{"formula": "tetragonal LuBi2O4Cl", "sg": "P4/mmm", "xc": "HSE06", "theoretical VBM–CBM gap [eV]": 2.48}
{"formula": "CaPt2ZnH", "sg": "P4/mmm", "xc": "r2SCAN", "theoretical VBM–CBM gap [eV]": 0.00}
{"formula": "hexagonal Li2Ba3CuAs3", "sg": "P-6m2", "xc": "PBE", "theoretical VBM–CBM gap [eV]": 0.43}
{"formula": "HfZrN2I2", "sg": "Pmm2", "xc": "HSE06", "theoretical VBM–CBM gap [eV]": 2.38}
{"formula": "KAlBr4", "sg": "Pnna", "xc": "HSE06", "theoretical VBM–CBM gap [eV]": 5.38}
{"formula": "tetragonal TlBa2TaO6", "sg": "I4/m", "xc": "HSE06", "theoretical VBM–CBM gap [eV]": 3.78}
{"formula": "orthorhombic In3AsSe3", "sg": "Pmm2", "xc": "HSE06", "theoretical VBM–CBM gap [eV]": 1.00}
{"formula": "rhombohedral As3P", "sg": "R-3m", "xc": "r2SCAN", "theoretical VBM–CBM gap [eV]": 0.82}
{"formula": "tetragonal RbCrF3 perovskite", "sg": "I4/mcm", "xc": "HSE06", "theoretical VBM–CBM gap [eV]": 3.92}
{"formula": "cubic NbMnCo2", "sg": "Fm-3m", "xc": "r2SCAN", "theoretical VBM–CBM gap [eV]": 0.00}
{"formula": "trigonal HgAsO3", "sg": "P-31m", "xc": "G0W0 with spin-orbit coupling", "theoretical VBM–CBM gap [eV]": 3.37}
{"formula": "orthorhombic CaY2Al2", "sg": "Pmmn", "case": "treated as non-magnetic", "xc": "r2SCAN", "theoretical VBM–CBM gap [eV]": 0.00}